Computed values

At the r²SCAN+rVV10 level, HoSiS3 [R-3] shows a calculated density of 4.13 g/cm^3.